Formula	Symmetry	System	Method	Traction at a rigid opening displacement of 0.25 Å [GPa]	Traction at a rigid opening displacement of 0.45 Å [GPa]	Traction at a rigid opening displacement of 0.57 Å [GPa]	Traction at a rigid opening displacement of 0.65 Å [GPa]	Traction at a rigid opening displacement of 0.9 Å [GPa]	Traction at a rigid opening displacement of 1.4 Å [GPa]
MoSi2	I4/mmm, no. 139	brittle cleavage along a (001) sheet of Hf solutes occupying Mo lattice sites, C11b structure, 2.44 Hf per nm² or 1 per 4 primitive cells of the plane, neutral cell, cut between atomic planes 1.33 Å apart, with Si outermost on both sides	r2SCAN	26.1	32.8	33.7	33.4	30.0	17.1